Computed values

We ran PET-OMat-S (machine-learned potential) on CuO₂Zn [P3m1, no. 156] (P = 12 GPa) and found that its H − H(Cm) is -11.62 meV atom⁻¹.
When AlAsGaN [Pmm2, no. 25] is calculated with GGA-PBEsol, the longest As bond length in the first coordination shell is 2.386 Å.